First-principles data

- amorphous Ga2O3, Ga atom (bonded to 4 O; 2.66 Å from the defect) at an O vacancy holding one H (charge +1; as H on metal; the missing O was bonded to 3 Ga; nearest metals Ga at 1.9 Å, Ga at 2.2 Å, Ga at 2.6 Å, Ga at 2.7 Å and Ga at 2.9 Å): r²SCAN (remark: such values missed their lab check; a learned potential made the glass) nuclear quadrupole coupling constant C_Q of ⁷¹Ga 9.4 MHz, asymmetry parameter of the nuclear quadrupole interaction 0.45
- amorphous Ga-Zn oxide (Ga:Zn = 5:1), Ga atom (bonded to 4 O; 3.17 Å from the defect) at an O vacancy holding two H (charge +2; as one H on metal and a hydroxyl; the missing O was bonded to 3 Ga; nearest metals Ga at 1.9 Å, Ga at 2.0 Å, Ga at 2.1 Å, Zn at 3.0 Å and Ga at 3.1 Å): r²SCAN (remark: such values missed their lab check; a learned potential made the glass) nuclear quadrupole coupling constant C_Q of ⁷¹Ga -7.9 MHz, asymmetry parameter of the nuclear quadrupole interaction 0.78
- amorphous In-Ga oxide (In:Ga = 1:5), Ga atom (bonded to 5 O; 3.36 Å from the defect) at interstitial H (charge -1; as H on metal; nearest metals Ga at 1.5 Å, Ga at 2.2 Å, Ga at 2.6 Å, Ga at 3.2 Å and Ga at 3.3 Å): LAK on r²SCAN geometries (remark: such values missed their lab check; a learned potential made the glass; usually not the lowest form at this charge) nuclear quadrupole coupling constant C_Q of ⁷¹Ga 18.2 MHz
- amorphous InGaZnO4 of low density (5.53 g/cm³), Ga atom (bonded to 4 O; 3.16 Å from the defect) at interstitial H (charge +1; as a hydroxyl; nearest metals Zn at 2.4 Å, Ga at 2.7 Å, Zn at 2.8 Å, Ga at 2.8 Å and Zn at 2.9 Å): HSE06 on r²SCAN geometries (remark: such values missed their lab check; a learned potential made the glass) nuclear quadrupole coupling constant C_Q of ⁷¹Ga 15.4 MHz
- amorphous mixed oxide of indium, gallium and zinc in the atomic proportions 1:3:6, Ga atom (bonded to 4 O; 3.77 Å from the defect) at an O vacancy (charge +2; the missing O was bonded to 1 Ga and 3 Zn; nearest metals Ga at 2.0 Å, Zn at 2.1 Å, Zn at 2.7 Å, Zn at 2.8 Å and Ga at 3.4 Å): r²SCAN (remark: such values missed their lab check; a learned potential made the glass; the sign means little, as η is near 1) nuclear quadrupole coupling constant C_Q of ⁷¹Ga -12.8 MHz, asymmetry parameter of the nuclear quadrupole interaction 0.99
- amorphous mixed oxide of indium, gallium and zinc in the atomic proportions 1:4:1, Ga atom (bonded to 4 O at 1.82 to 1.88 Å) (the 3rd highest in coupling of 3 such), defect-free, quenched sample 4: HSE06 on r²SCAN geometries (remark: such values missed their lab check; a learned potential made the glass) nuclear quadrupole coupling constant C_Q of ⁷¹Ga 15.0 MHz
- amorphous In-Ga oxide (In:Ga = 1:2), Ga atom (bonded to 5 O; to 4 O without the defect; 2.42 Å from the defect) at interstitial H (charge +1; as a hydroxyl; nearest metals Ga at 2.4 Å, In at 2.6 Å, Ga at 3.1 Å, Ga at 3.2 Å and In at 3.2 Å): r²SCAN (remark: such values missed their lab check; a learned potential made the glass; includes a lasting rearrangement of the glass) nuclear quadrupole coupling constant C_Q of ⁷¹Ga -11.9 MHz, asymmetry parameter of the nuclear quadrupole interaction 0.77
- Ga-Zn-O in the amorphous phase (Ga:Zn at. ratio 2:1), Ga atom (bonded to 4 O; 3.58 Å from the defect) at an O vacancy holding two H (charge +2; as one H on metal and a hydroxyl; the missing O was bonded to 2 Ga and 1 Zn; nearest metals Zn at 1.7 Å, Ga at 1.8 Å, Ga at 3.1 Å, Ga at 3.3 Å and Ga at 3.3 Å): LAK on r²SCAN geometries (remark: such values missed their lab check; a learned potential made the glass; includes a lasting rearrangement of the glass) nuclear quadrupole coupling constant C_Q of ⁷¹Ga -15.1 MHz